DFT results

Calculations on a 2D form of Br₃Ge₄I₅ with PET-OMAD-S (machine-learned potential) (remark: doubtful: the cell and its end members may not have kept one structure) yield an E_mix (reference: GeI₂ and GeBr₂ sheets of the same type) of 2.152 meV per atom.

Calculations on a 2D form of Br₃Ge₂I with DFT (PBE) (remark: doubtful: it includes the strain energy of another functional's geometry) yield an E_mix (reference: GeI₂ and GeBr₂ sheets of the same type) of 2.721 meV per atom.